First-principles data

Au1 Ga1 Ti1 Zn1 [Pmmm, No. 47] by r²SCAN => intrinsic resistivity at 300 K 16.4 μΩ·cm
Bi1 I6 In1 Rb2 [R-3, No. 148] by PET-MAD-S 1.6 (machine-learned potential) => average volume per atom 48.0 A^3/atom
Ni1 Rh1 Ti2 [P4/mmm, No. 123] by HSE => wavenumber of the lowest-lying optical phonon at the Brillouin zone centre (negative if imaginary) -66.38 1/cm
Mg3 Mn2 Y4 Zn3 [I4/mmm, No. 139] by HSE => total magnetic moment per atom 0.67 Bohr magnetons per atom
Al5 C3 N1 [P6_3mc, No. 186], -1% uniaxial strain along [11-20] by r²SCAN => cell parameter a 3.289 Å, cell parameter along the c axis 21.71 Å, calculated density 3.041 g cm⁻³, nearest-neighbor distance averaged over all atoms 1.919 Å, smallest first-neighbour distance of carbon 1.887 Å, maximum distance from C to its first-shell neighbors 2.193 Å; vs observed: unstrained Al5 C3 N1 (P63mc): density = 3.039 g/cm³ (X-ray density, X-ray diffraction); unstrained Al5 C3 N1 (hexagonal, P63mc): a = 3.287, c = 21.59 Å
Ag1 Au2 Co1 In2 [C2, No. 5] by DFT-LDA (remark: not the ground state; doubtful: it includes the strain energy of another functional's geometry) => formation energy from the elements 0.07 eV atom⁻¹
Cd1 Mg1 Te2 [P-4m2, No. 115], +1.2% biaxial strain in the (001) plane by LAK => calculated lowest direct band-gap energy E_dir 1.958 eV
α-bismuth oxide, -0.8% biaxial strain in the (001) plane by r2SCAN+D4 => calculated lowest direct band-gap energy E_dir 2.957 eV; vs observed: unstrained Bi2O3 (β, tetragonal, P-421c): band gap = 2.58 eV
C4 Hf3 W1 [Pm-3m, No. 221] by HSE => density of states within about 0.2 eV of the Fermi energy 0.212 states/eV per atom
Hf1 Ni1 Pt1 Zn1 [Imm2, No. 44] by GGA-PBEsol => average volume per atom 14.8 A^3/atom
Po3 S4 Se2 [P1, No. 1] by rVV10 => bulk modulus B_0 32 GPa
Ga2B2AsBi3 [C2] by GGA-PBEsol => bulk modulus B_0 65 GPa